Simulation summary

## beta-MoMgO4, palladium atom occupying a molybdenum lattice site (site 2 of 2), substituted fraction x = 1/4
PBEsol results
ΔE_sub: 10.81 eV

## V8Mo [I4/mmm]
PBEsol results
density of electronic states g(E) within roughly 0.2 eV on either side of the Fermi level: 1.478 states/eV per atom

## Ca4Sb2N [I4/mmm, #139], (100) surface, thickness t = 11.8 Å
r2SCAN results
surface energy σ: 0.79 J m-2

## orthorhombic ZrCaO3, cadmium atom occupying a zirconium lattice site, substituted fraction x = 1/8
SOGGA11 results
remark: doubtful: it includes the strain energy of another functional's geometry
ΔE_sub: 10.92 eV